ZrMoN2 in R-3m by DFT-PBE (remark: without LO-TO splitting) -> top optical phonon 527 cm-1